Simulation summary

HISS + transition-state theory with r2SCAN prefactors predicts that H interstitial in low-density amorphous InGaZnO4 (4.75 g/cm³) (168-atom supercell, sample 2) (remark: a learned potential made the glass; the activation energy is too high, to judge by measurements) has a log10 diffusion coefficient (cm²/s) of the defect with charge +1 at T = 100 °C of -24.3, a log10 diffusion coefficient (cm²/s) of the defect with charge +1 at T = 200 °C of -19.4, a log10 diffusion coefficient (cm²/s) of the defect with charge +1 at T = 300 °C of -16.3 and a log10 diffusion coefficient (cm²/s) of the defect with charge +1 at T = 400 °C of -14.1. r2SCAN+rVV10 gives ZrCl4 adsorbed on chlorinated monoclinic HfO2(-111), with 2.3 terminal Cl and 6.9 bridging Cl per nm² (coverage 0.76 per nm², intact) a shortest Zr(adsorbate)-Cl(surface) bond length of 2.84 angstrom and a largest change in d(Zr–Cl) from the free to the adsorbed molecule of 0.040 angstrom.